DFT results

Formula & Symmetry & expt. & Theory & E$_{form}$ [eV per atom] \\
\hline
hexagonal boron trioxide (B$_{2}$O$_{3}$) & P6$_{3}$/m & B2O3 (phase not stated): formation enthalpy -1273 kJ/mol (298 K) & r2SCAN & -2.52 \\
rhombohedral Sr$_{16}$Ti$_{15}$PoO$_{48}$ & R$\bar{3}$ & - & HSE06 & -3.16 \\
CaSn2As2 & R-3m & - & r2SCAN & -0.61 \\
tetragonal CsRu$_{2}$P$_{2}$ & I4/mmm & - & r2SCAN & -0.75 \\
trigonal InTiTaO$_{6}$ & P312 & - & r2SCAN & -2.82 \\
monoclinic nickel metavanadate (NiV$_{2}$O$_{6}$) & P2/m & - & r2SCAN+U & -2.09 \\
rhombohedral Pa$_{2}$O$_{4}$F & R$\bar{3}$m & - & r2SCAN & -3.92 \\
SrGa4O7 & P63/m & - & r2SCAN & -2.30 \\